DFT results

amorphous InGaZnO4 with a low mass density of 4.75 g cm⁻³, In atom (bonded to 5 O at 2.04 to 2.32 Å), pristine structure from quench run 4 / HSE06 on r2SCAN geometries (remark: such values missed their lab check, which had only other elements; a learned potential made the glass; the sign means little, as η is near 1) / ¹¹⁵In C_Q -329 MHz